Computed values

PBE0-D3(BJ) predicts that the gas-phase reaction SiCl3(OiPr) → SiCl3(OH) + propene has a magnitude of the transition state's imaginary frequency of 1151 cm-1, a C-H distance in the transition state (breaking bond) of 1.225 Å, a O-C distance in the transition state (breaking bond) of 2.222 Å and a O-H distance in the transition state (forming bond) of 1.506 Å.
PBE0-D3(BJ) predicts that the gas-phase reaction GeCl3(NHiPr) → GeHCl3 + HN=CMe2 has a magnitude of the transition state's imaginary frequency of 660 cm-1, a C-H distance in the transition state (breaking bond) of 1.827 Å, a Ge-N distance in the transition state (breaking bond) of 1.946 Å and a Ge-H distance in the transition state (forming bond) of 1.668 Å.
PBE0-D3(BJ) predicts that the gas-phase reaction La(iPr-fmd)3 + NH3 → La(NH2)(iPr-fmd)2 + HiPr-fmd (iPr-fmd: N,N'-diisopropylformamidinato) has a magnitude of the transition state's imaginary frequency of 730 cm-1, a N-H distance in the transition state (breaking bond) of 1.421 Å, a La-N distance in the transition state (breaking bond) of 3.366 Å, a N-H distance in the transition state (forming bond) of 1.195 Å and a La-N distance in the transition state (forming bond) of 2.480 Å.
PBE0-D3(BJ) gives the gas-phase reaction MoHCl4 → MoCl3 + HCl a magnitude of the transition state's imaginary frequency of 509 cm-1, a Mo-H distance in the transition state (breaking bond) of 2.242 Å, a Mo-Cl distance in the transition state (breaking bond) of 2.656 Å and a Cl-H distance in the transition state (forming bond) of 1.326 Å.
PBE0-D3(BJ) predicts that the gas-phase reaction SiHMe(OEt)2 + HF → SiMeF(OEt)2 + H2 has a magnitude of the transition state's imaginary frequency of 909 cm-1, a F-H distance in the transition state (breaking bond) of 1.217 Å, a Si-H distance in the transition state (breaking bond) of 1.722 Å, a H-H distance in the transition state (forming bond) of 0.947 Å and a Si-F distance in the transition state (forming bond) of 2.031 Å.
PBE0-D3(BJ) gives the gas-phase reaction MoOCl3 + SiH4 → Mo(O)HCl2 + SiH3Cl a magnitude of the transition state's imaginary frequency of 284 cm-1, a Si-H distance in the transition state (breaking bond) of 1.723 Å, a Mo-Cl distance in the transition state (breaking bond) of 2.420 Å, a Mo-H distance in the transition state (forming bond) of 1.787 Å and a Cl-Si distance in the transition state (forming bond) of 2.376 Å.
PBE0-D3(BJ) gives the gas-phase reaction SiBr(CH3)3 → Si(CH2)(CH3)2 + HBr a magnitude of the transition state's imaginary frequency of 165 cm-1, a C-H distance in the transition state (breaking bond) of 1.653 Å, a Si-Br distance in the transition state (breaking bond) of 3.593 Å and a Br-H distance in the transition state (forming bond) of 1.584 Å.
PBE0-D3(BJ) gives the gas-phase reaction GeCl3(StBu) → GeCl3(SH) + Me2C=CH2 a magnitude of the transition state's imaginary frequency of 578 cm-1, a C-H distance in the transition state (breaking bond) of 1.167 Å, a S-C distance in the transition state (breaking bond) of 3.083 Å and a S-H distance in the transition state (forming bond) of 2.145 Å.
PBE0-D3(BJ) predicts that the gas-phase reaction GeH3(OSiMe3) → GeH2 + SiMe3(OH) has a magnitude of the transition state's imaginary frequency of 1541 cm-1, a Ge-H distance in the transition state (breaking bond) of 1.618 Å, a Ge-O distance in the transition state (breaking bond) of 1.993 Å and a O-H distance in the transition state (forming bond) of 1.353 Å.
PBE0-D3(BJ) predicts that the gas-phase reaction ZnMe(nPr) → ZnHMe + propene has a magnitude of the transition state's imaginary frequency of 750 cm-1, a C-H distance in the transition state (breaking bond) of 1.672 Å, a Zn-C distance in the transition state (breaking bond) of 2.093 Å and a Zn-H distance in the transition state (forming bond) of 1.664 Å.
PBE0-D3(BJ) predicts that the gas-phase reaction Hf(NMe2)3(OEt) → Hf(NMe2)3(OH) + C2H4 has a magnitude of the transition state's imaginary frequency of 1912 cm-1, a C-H distance in the transition state (breaking bond) of 1.458 Å, a O-C distance in the transition state (breaking bond) of 1.796 Å and a O-H distance in the transition state (forming bond) of 1.207 Å.
PBE0-D3(BJ) predicts that the gas-phase reaction Al(nPr)Cl2 → AlHCl2 + propene has a magnitude of the transition state's imaginary frequency of 661 cm-1, a C-H distance in the transition state (breaking bond) of 1.736 Å, a Al-C distance in the transition state (breaking bond) of 2.065 Å and a Al-H distance in the transition state (forming bond) of 1.654 Å.
PBE0-D3(BJ) predicts that the gas-phase reaction V(OtBu)4 + H2O → V(OH)(OtBu)3 + tBuOH has a magnitude of the transition state's imaginary frequency of 439 cm-1, a O-H distance in the transition state (breaking bond) of 1.318 Å, a V-O distance in the transition state (breaking bond) of 2.050 Å, a O-H distance in the transition state (forming bond) of 1.102 Å and a V-O distance in the transition state (forming bond) of 2.066 Å.
PBE0-D3(BJ) predicts that the gas-phase reaction SnCl3(OiPr) → SnCl3(OH) + propene has a magnitude of the transition state's imaginary frequency of 1342 cm-1, a C-H distance in the transition state (breaking bond) of 1.272 Å, a O-C distance in the transition state (breaking bond) of 2.104 Å and a O-H distance in the transition state (forming bond) of 1.379 Å.
PBE0-D3(BJ) gives the gas-phase reaction In(OtBu)3 + NH3 → In(NH2)(OtBu)2 + tBuOH a magnitude of the transition state's imaginary frequency of 1097 cm-1, a N-H distance in the transition state (breaking bond) of 1.335 Å, a In-O distance in the transition state (breaking bond) of 2.186 Å, a O-H distance in the transition state (forming bond) of 1.188 Å and a In-N distance in the transition state (forming bond) of 2.159 Å.
PBE0-D3(BJ) predicts that the gas-phase reaction Ta(OtBu)5 + H2O → Ta(OH)(OtBu)4 + tBuOH has a magnitude of the transition state's imaginary frequency of 836 cm-1, a O-H distance in the transition state (breaking bond) of 1.237 Å, a Ta-O distance in the transition state (breaking bond) of 2.173 Å, a O-H distance in the transition state (forming bond) of 1.178 Å and a Ta-O distance in the transition state (forming bond) of 2.195 Å.